Task: estimate the PBEsol result for the band of the antisymmetric Si-O stretch of O bonded to two Si (one mode per cell) at the reacting site after the step O-H* + SiMe3(OMe) → O-SiMe2(OMe)* + CH4 on amorphous SiO₂ surface carrying 4.1 × 10¹⁴ OH/cm² (1.5 nm² cell) (remark: such values missed their lab check in r2SCAN+rVV10; one small patch, and a learned potential made the glass; the product may have lower forms).
Answer: harmonic wavenumber 1087 cm-1